Computed values

formula & case & functional & remark & O 1s core ionization energy (relative to the vacuum level of the surface with no adsorbate, calibrated using one experimental peak) [eV] & O 1s binding energy shift relative to the substrate peak [eV] \\
\hline
OH-terminated m-HfO$_2$(-111) (terminal OH: 2.3 nm⁻², bridging OH: 2.3 nm⁻²) & surface O atom (bonded to Hf, and to Si of the adsorbate; accepting an H bond from O; level with the adsorbate-free surface's top heavy atom) beside the adsorbed product of the step O-H* + SiH2(NEt2)2 → O-SiH2(NEt2)* + HNEt2, θ = 0.76 nm⁻² & PBEsol ΔSCF on r²SCAN+rVV10 geometries & its lab check passed, but had no case like this; the product may have lower forms & 535.70 & 0.35 \\
OCH$_3$-terminated α-cristobalite SiO$_2$(101) (4.9 OCH$_3$/nm²) & surface O atom (bonded to Si, and to Al of the adsorbate; 1.3 Å below the adsorbate-free surface's top heavy atom) beside reacted AlMe3 (split into C2H6Al (on O) and C2H6 (with CH3 from the slab, with no bond to the surface)), θ = 0.61 nm⁻² & PBEsol ΔSCF on r²SCAN+rVV10 geometries & its lab check passed, but had no case like this; other products may be lower & 535.52 & -1.34 \\